Calculated properties

Compound	Symmetry	System	experimental value	Method	Remark	Result
Ba₂LaRuO₆	No. 2	16 GPa	-	PBEsol	not the ground state	calculated band-gap energy 0.00 eV
Rb₅H₄Cl	No. 71	-	-	DD-PBE0	-	calculated band-gap energy 5.93 eV
TiRhSi	No. 194	-	-	r2SCAN+D3(BJ)	-	calculated band-gap energy 0.00 eV
cadmium diarsenide (CdAs₂)	No. 98	-	-	B1WC	-	calculated smallest valence-to-conduction band gap at the same k-point 1.549 eV
Ga2AlPAs2	P3m1	at 2 GPa	-	PBEsol on HSE06 bands with spin–orbit coupling	-	isotropically averaged electron mobility μe at 300 K 295.8 cm²/Vs; basal-plane component of the electron mobility tensor at 300 K 306.5 cm²/Vs; μn (∥ c, T = 300 K) 274.3 cm²/Vs; directionally averaged hole mobility at 300 K 548.8 cm²/Vs; μh (⊥ c, 300 K) 750.4 cm²/Vs; hole mobility along the c axis at 300 K 145.8 cm²/Vs
gallium antimonate (GaSbO₄)	No. 14	-	-	AM05	-	average volume per atom 11.0 A^3/atom
MgH2	Fm-3m	-	-	r2SCAN	-	density of states within about 0.2 eV of the Fermi energy 0.058 states/eV per atom; total energy with respect to the rutile-type structure 113.2 meV/atom
HfZn3	Pm-3m	-	-	optB88-vdW	without LO-TO splitting	highest optical phonon frequency at Γ 184 cm-1
Sn2TeSe5S	Cm	-	-	LDA	-	highest phonon frequency at q = 0 for the cell used in the calculation 271.6 cm-1
RhPdO₂	No. 166	ε = -3% along [11-20], all other strain components zero	unstrained RhPdO2 (delafossite, R-3m): highest zone-centre phonon 664 cm⁻¹ (A1g, highest of Raman-active modes only, Raman scattering)	r2SCAN	without LO-TO splitting	highest optical phonon frequency at Γ 697 cm-1
Zr₃Ti₆CN₂	No. 12	-	-	r2SCAN	-	density of states within about 0.4 eV of the Fermi energy 0.653 states/eV per atom; highest phonon frequency at q = 0 for the cell used in the calculation 652.8 cm-1; ZrTi₂N–ZrTi₂C mixing energy (Cmmm endmembers as reference) -3.284 meV/atom
AgAuCuSbTe₄	No. 16	-	-	LDA	-	density of states within about 0.2 eV of the Fermi energy 0.660 states/eV per atom
K₂CdGeTe₄	No. 82	-	-	HSE06	-	calculated smallest valence-to-conduction band gap at the same k-point 2.049 eV; orientationally averaged effective hole mass (harmonic average) 0.583 m_0
TaW2Ti	Imm2	-	-	r2SCAN	without LO-TO splitting	highest optical phonon frequency at Γ 266 cm-1
MoPt₂Cu	No. 47	-	-	EAM (force field)	-	average volume per atom 14.3 A^3/atom
ordered Ta₀.₅Nb₀.₅Pt	No. 12	ε_biax = +2.4% in the (001) plane, all other strains zero	-	PET-MAD-S 1.6 (machine-learned potential)	without LO-TO splitting	highest optical phonon frequency at Γ 224 cm-1
Ru5Pt3	Amm2	-	-	LDA	doubtful: it includes the strain energy of another functional's geometry	formation energy 0.08 eV per atom
ZrNbAl4	F-43m	+0.5% biaxial strain in the (001) plane	-	PET-OMat-S (machine-learned potential)	-	E_strained − E_unstrained 0.676 meV/atom; direction-averaged in-plane stress σip (positive for tension) 1.297 GPa
AgScI₄	No. 82	3 GPa	-	r2SCAN+D3(BJ)-ATM	-	lowest Γ-point phonon frequency excluding acoustic modes (imaginary reported as negative) 35.09 cm-1; mean clamped-ion dielectric constant 5.001; long-wavelength index of refraction (isotropic average) 2.236; birefringence n∥ − n⊥ relative to the optic axis -0.024
ScAlN2	R3m	+1% biaxial strain in the (0001) plane	-	HSE06	-	calculated band-gap energy 4.16 eV
magnesium molybdate (MgMoO₄)	No. 14	-	-	HISS	-	elastic Debye temperature θD 241.4 K
In3VSe4	I-43m	-	-	TM	-	average volume per atom 26.4 A^3/atom
ordered MgS₀.₅Se₀.₅	No. 141	2 GPa	-	SevenNet-l3i5 (machine-learned potential)	-	lowest Γ-point phonon frequency excluding acoustic modes (imaginary reported as negative) 81.76 cm-1
PdNiO₂	No. 166	(0001) in-plane biaxial strain of -1%	-	r2SCAN	-	density of states within about 0.2 eV of the Fermi energy 0.568 states/eV per atom; mean Fermi velocity ⟨vF⟩ 3.148 10⁵ m/s; E_strained − E_unstrained 2.252 meV/atom; direction-averaged in-plane stress σip (positive for tension) -3.527 GPa